Computed values

(-111)-oriented monoclinic HfO2 after surface hydroxylation (2.3 × 10¹⁴ terminal and 2.3 × 10¹⁴ bridging OH groups/cm²), Al atom (bonded to C and 2 Cl, and to 2 O of the surface) of intact adsorbed AlMeCl2, θ = 0.76 nm⁻² by HSE06 ΔSCF on r²SCAN+rVV10 geometries (remark: not checked against measurements; a bond of the surface opens) -> core-level Al 2p3/2 binding-energy shift (relative to Al bonded to C and 2 Cl in gaseous AlMeCl2) -2.53 eV
hydroxylated (0001) surface of hexagonal La2O3 with 10.0 OH groups per nm², Al atom (in CH4AlO; bonded to O and C, and to 2 O of the surface) of the adsorbed product of the step O-AlMe2* + H2O → O-AlMe(OH)* + CH4 (earlier: AlMe3 monomer binds at O-H and loses Me as CH4), θ = 0.83 nm⁻² by PBEsol ΔSCF on r²SCAN+rVV10 geometries (remark: not checked against measurements; one of several forms of this termination; the surface is metastable, as it has a lower form; the product may have lower forms; a little less sure, as it converged slowly) -> Al 2p3/2 BE shift from Al bound to 3 C in gas-phase TMA -2.45 eV
hydroxyl-terminated alpha-Al2O3(0001) with 5.1 terminal and 5.1 bridging OH groups per square nanometer, surface Al atom (bonded to 4 O, and to O of the adsorbate; 1.6 Å below the adsorbate-free surface's top heavy atom) beside intact adsorbed acetic acid, θ = 0.73 nm⁻² by PBEsol ΔSCF on r²SCAN+rVV10 geometries (remark: a bond of the surface opens) -> aluminum 2p3/2 core-electron binding energy shift (ΔCEBE) from the same level in the substrate 0.74 eV
pristine RuAl (110) facet, surface Al atom (bonded to 6 Ru and 4 Al, and to 2 C of the adsorbate; 0.2 Å below the adsorbate-free surface's top heavy atom) beside intact adsorbed (benzene)(1,3-cyclohexadiene)ruthenium, θ = 1.00 nm⁻² by r²SCAN ΔSCF on r²SCAN+rVV10 geometries (remark: its lab check passed, but had no case like this; partly dissociated, with a bond stretched by over 18%; at best metastable, as a reacted form is lower) -> aluminum 2p3/2 core-electron binding energy shift (ΔCEBE) from the same level in the substrate 0.43 eV, initial-state contribution to the Al 2p3/2 core-level shift relative to the substrate peak 0.47 eV, final-state term of ΔEB(Al 2p3/2) relative to the substrate peak -0.04 eV
Si0.5Ge0.5(100) surface with OH bound to the Si atom and H to the Ge atom of each dimer, on alternating sides of the row, Al atom (in C2H6Al; bonded to 2 C, and to O of the surface) of the adsorbed product of the step O-H* + AlMe3 → O-AlMe2* + CH4, θ = 0.82 nm⁻² by r²SCAN ΔSCF on r²SCAN+rVV10 geometries (remark: not checked against measurements; one random arrangement of the alloy; the product may have lower forms) -> Al 2p3/2 BE shift from Al bound to 3 C in gas-phase TMA -0.73 eV, ΔEIS(Al 2p3/2) relative to Al bonded to 3 C in gaseous AlMe3 0.80 eV, final-state part of the Al 2p3/2 CLS vs. Al bonded to 3 C in gas-phase trimethylaluminum -1.53 eV
bare Ru(0001), Al atom (bonded to N, and to 3 Ru of the surface) of intact adsorbed AlH3(NMe3), coverage 0.99 per nm² by RPBE ΔSCF on r²SCAN+rVV10 geometries (remark: not checked against measurements) -> core-level Al 2p3/2 binding-energy shift (relative to Al bonded to 3 H and N in gaseous AlH3(NMe3), after adding the adsorbate-free surface's work function) -0.30 eV
AlN(10-10), with one NH2 on each top Al and one H on each top N, Al atom (in C3H10AlN2O; bonded to O and N, and to 3 N of the surface) of the adsorbed product of the step N-AlMe(OiPr)* + N2H4 → N-Al(OiPr)(NHNH2)* + CH4 (earlier: AlMe2(OiPr) monomer binds at N-H and loses Me as CH4), coverage 1.08 per nm² by r²SCAN ΔSCF on r²SCAN+rVV10 geometries (remark: not checked against measurements; the product may have lower forms) -> EB(Al 2p3/2) − EB(Al 2p3/2 of gaseous AlMe2(OiPr), site bonded to O and 2 C) -1.77 eV, initial-state part of the Al 2p3/2 shift (relative to Al bonded to O and 2 C in gaseous AlMe2(OiPr)) -0.36 eV, final-state part of the Al 2p3/2 core-level shift relative to Al bonded to O and 2 C in gas-phase AlMe2(OiPr) -1.41 eV
gaseous trihydrido(trimethylamine)aluminium (AlH3(NMe3)), Al atom (bonded to 3 H and N), isolated gas-phase molecule by all-electron r²SCAN ΔSCF on r²SCAN+rVV10 geometries (remark: its lab check passed, but lacked some of these elements) -> Al 2p3/2 binding energy shift relative to Al bonded to 3 Cl in gas-phase AlCl3 -4.02 eV
bare Ta(110) surface, Al atom (in C2H5Al; bonded to 2 C, and to 2 Ta of the surface) of reacted AlMe3 (split into C2H5Al (on Ta), H (on Ta) and CH3 (on Ta)), θ = 0.81 nm⁻² by r²SCAN ΔSCF on r²SCAN+rVV10 geometries (remark: not checked against measurements; other products may be lower) -> core-level Al 2p3/2 binding-energy shift (relative to Al bonded to 3 C in gaseous AlMe3, after adding the adsorbate-free surface's work function) -2.14 eV, initial-state part of the Al 2p3/2 shift (relative to Al bonded to 3 C in gaseous AlMe3, after adding the adsorbate-free surface's work function) 1.33 eV, final-state (screening) part of the Al 2p3/2 shift (relative to Al bonded to 3 C in gaseous AlMe3, after adding the adsorbate-free surface's work function) -3.47 eV
bare Mo(110) surface, Al atom (in C2H6Al; bonded to 2 C, and to 3 Mo of the surface) of the adsorbed product of the step AlHMe2 → AlMe2* + H*, θ = 0.89 nm⁻² by PBEsol ΔSCF on r²SCAN+rVV10 geometries (remark: not checked against measurements; the product may have lower forms) -> core-level Al 2p3/2 binding-energy shift (relative to Al bonded to H and 2 C in gaseous AlHMe2, after adding the adsorbate-free surface's work function) -2.74 eV
TiN(111) with NH adsorbed at 100% of the lattice positions that the next N atoms would occupy, Al atom (bonded to 3 C, and to N of the surface) of intact adsorbed AlEt3, θ = 1.08 nm⁻² by PBEsol ΔSCF on r²SCAN+rVV10 geometries (remark: not checked against measurements; an idealized termination; the hole is probably overscreened in this small cell) -> core-level Al 2p3/2 binding-energy shift (relative to Al bonded to 3 C in gaseous AlEt3, after adding the adsorbate-free surface's work function) -3.93 eV
bare TiO2 rutile (110) surface, Al atom (in C2H6Al; bonded to 2 C, and to 2 O of the surface) of the adsorbed product of the step AlMe3 → AlMe2* + Me*, θ = 0.87 nm⁻² by HSE06 ΔSCF on r²SCAN+rVV10 geometries (remark: not checked against measurements; the product may have lower forms) -> Al 2p3/2 BE shift from Al bound to 3 C in gas-phase TMA -0.82 eV
Si(100)-(2×1), with one F on each dimer atom, Al atom (bonded to 3 Cl, and to F of the surface) of intact adsorbed AlCl3, coverage 0.85 per nm² by HSE06 ΔSCF on r²SCAN+rVV10 geometries (remark: not checked against measurements; at best metastable, as a reacted form is lower) -> Al 2p3/2 binding energy shift relative to Al bonded to 3 Cl in gas-phase AlCl3 -1.26 eV